First-principles data

lithium calcium niobium oxide (Li2CaNb2O7) [#139] by SevenNet-0 (machine-learned potential) => minimum optical phonon frequency ω_min at the Γ point (imaginary modes negative) -128.8 1/cm